mBEEF predicts that EuGe2-type BaSi₂ has a calculated bandgap of 0.00 eV. Experiment gives BaSi2 (phase not stated) a band gap of 1.3 eV (indirect, approximate). HSEsol gives YNa₂KCl₆ (space group R3, #146) a calculated bandgap of 6.69 eV. PBE0-1/3 gives Ga₄InAlSeS₅ (space group Cm, #8) a calculated bandgap of 3.56 eV. r2SCAN+D3(BJ) predicts that BiSb₂GaTe₆ (space group Cm, #8) has a calculated bandgap of 0.45 eV. WC predicts that the (11-20) surface of NiAg2Cu4 (space group R3m) (6.6 Å film) has a calculated bandgap of 0.00 eV. PBEsol+DMFT predicts that a (100)-oriented SnRuLi₂O₆ surface (space group Pnn2, #34) (7.4 Å film) has a calculated bandgap of 0.00 eV. PBEsol gives a (112̄0)-oriented BiHf₄AsP₂ surface (space group P6̄m2, #187) (5.6 Å film) a calculated bandgap of 0.00 eV. HSE06 gives a (110)-oriented BeCsCl₃ surface (space group C2/m, #12) (20.9 Å film) a calculated bandgap of 6.54 eV.